DFT results

| Crystal | Space group | System | experimental value | Functional | Remark | Result |
|---|---|---|---|---|---|---|
| (021)-oriented orthorhombic Rh3Te2 surface | No. 63 | - | - | r2SCAN | - | surface energy 0.89 J/m² |
| stibnite Sb2S3 | Pnma | - | - | PBEsol, with HSE06's band energies | - | acoustic phonons' share of the holes' resistance, to the nearest 5% 5 %; momentum relaxation time of holes 19 fs; hole mobility from full matrix elements, along the best axis 60 cm²/(V s); size of the Seebeck coefficient with 10¹⁸ holes per cm³, by that model 390 μV/K; holes' density-of-states mass on HSE06's bands 0.65 mₑ; weighted hole mobility, the mobility times the density-of-states mass to the power 3/2 24 cm²/(V s) |
| cubic Mn2In2O7 | No. 227 | - | - | HSE06 | - | highest vibration at Γ, without the longitudinal shift, in HSE06 779 cm⁻¹; scattering efficiency of the strongest Raman line above 50 cm⁻¹ in HSE06 376.9 10⁻⁹ per cm and steradian; scattering efficiency of all the Raman lines above 50 cm⁻¹, longitudinal ones aside, in HSE06 935.0 10⁻⁹ per cm and steradian; share of the strongest Raman line in the spectrum's area, in HSE06 40 % |
| tetragonal TlIBr | No. 139 | carriers: electrons | - | HSE06 with spin-orbit coupling where it matters, over all directions | - | mean electron effective mass 0.67 electron masses |
| orthorhombic Ba2SmInSe5 | No. 36 | - | - | HSE06 | 4f levels left out | calculated band gap 1.97 eV |
| monoclinic Cu2TcBr6 | No. 14 | - | - | r2SCAN | - | density 5.07 g/cm³; energy above competing phases 6 meV/atom; cohesive energy 2.94 eV/atom |
| orthorhombic CBr3F (tribromofluoromethane) | No. 62 | - | - | HSE06+D3 | - | formation energy -0.30 eV per atom |
| Ni2Ga3 | P-3m1 | - | - | linear response in r2SCAN | - | electron-phonon coupling λ 0.18 |
| Sr2GdRuO6 | P21/c | - | - | r2SCAN | - | density 6.30 g/cm³; energy above competing phases -15 meV/atom; cohesive energy 5.77 eV/atom |
| Cd4OS3 | P-43m | temperature: 300, grain: 20, mass of: Cd, mass: 65.4 | - | Boltzmann equation in the hybrid HSE06, with Cd's mass set to 65.4 | - | mean lattice thermal conductivity at 300 K by the Boltzmann equation in HSE06, with one element's mass changed 9.49 W/(m K); lattice thermal conductivity in its best direction at 300 K by the Boltzmann equation in HSE06, with one element's mass changed 9.49 W/(m K); lattice thermal conductivity in its worst direction at 300 K by the Boltzmann equation in HSE06, with one element's mass changed 9.49 W/(m K); ratio of the best direction's lattice thermal conductivity to the worst's at 300 K by the Boltzmann equation in HSE06, with one element's mass changed 1.00; mean lattice thermal conductivity with one isotope of each element at 300 K by the Boltzmann equation in HSE06, with one element's mass changed 9.66 W/(m K); mean width of the phonons, as a share of their frequency, at 300 K by the Boltzmann equation in HSE06, with one element's mass changed 2.23 % |
| beta-molybdenum monoboride | - | - | density = 8.4 g/cm³ (β) | r2SCAN | - | density 8.60 g/cm³; energy above competing phases 12 meV/atom; cohesive energy 6.41 eV/atom; states at Fermi level 0.43 per eV per atom |
| monoclinic Tl3P11 | No. 8 | - | - | r2SCAN | - | formation energy 0.01 eV per atom |